compound  case  theory  remark  result
bare TiN(100)  reaction [C5H7O2]* + WF6 → F* + [C5H7O2]WF5* at a full inhibitor layer of acetylacetone (enol) (bound by Hacac → C5H7O2* + ½ H2; 3.4 per nm²), less one molecule per cell,, 1.78 nm² cell, gas at 10 Pa  transition-state theory on rev-vdW-DF2//r2SCAN+rVV10  not checked against measurements; from a constrained structure, not a true saddle; its electronic state is in doubt; other bonds change too; the adsorbed precursor is ionized, so this holds only at about one per cell; with estimated vibrations  log10(net TOF / s⁻¹) at 250 °C, without competing reactions -0.5; log10(net TOF / s⁻¹) at 400 °C, without competing reactions -0.6; log10(net TOF / s⁻¹) at 550 °C, without competing reactions -0.6
bare copper(111)  reaction [C6H6N]* + Ru(EtCp)(NC4H4) → EtCp* + [C6H6N]Ru(NC4H4) (Ru(EtCp)(NC4H4) = (ethylcyclopentadienyl)(pyrrolyl)ruthenium) at a full inhibitor layer of aniline (bound by aniline → C6H6N* + ½ H2; 5.4 per nm²), supercell area of 1.48 nm²  rev-vdW-DF2//r2SCAN+rVV10  not checked against measurements; a surface atom is drawn up, over an unknown barrier  energy of the separated products relative to the separated reactants 4.09 eV
amorphous SiO₂ with 4.1×10¹⁴ OH/cm²  bis(ethylcyclopentadienyl)ruthenium adsorbed on a full inhibitor layer of phenylphosphonic acid (bound by PhPO3H2 + OH* → PC6H6O3* + H2O; 3.4 per nm²), less one molecule per cell,, supercell area of 1.45 nm²  optB88-vdW//r2SCAN+rVV10  not checked against measurements; one patch of a glass that a learned potential made; the slab has a lower form  adsorption energy for molecular (undissociated) adsorption, negative if favorable -1.15 eV
Ru(0001)-(2×2)-O (0.25 ML, hcp sites)  reaction Ru(EtCp)2 → C14H17Ru* + H* (by C-H scission, on the surface's metal atoms; Ru(EtCp)2 = bis(ethylcyclopentadienyl)ruthenium) at a full inhibitor layer of butanethiol (bound by BuSH → C4H9S* + ½ H2; 5.7 per nm²), less one molecule per cell,, 1.76 nm² slab cell, gas phase at 10 Pa  transition-state theory on optB88-vdW//r2SCAN+rVV10  not checked against measurements; an unconfirmed saddle; the reference layer relaxed to a lower form; with estimated vibrations  Arrhenius activation energy of the reaction from the adsorbed state at 250 °C 1.78 eV; log10 of the first-order rate constant for reaction of the adsorbed species, in s⁻¹, at 250 °C -3.1; log10 of the reactive sticking probability at 250 °C -14.8